Simulation summary

zinc silicon nitride [No. 187] by PBE+D3(BJ) → enthalpy of formation 0.35 eV atom⁻¹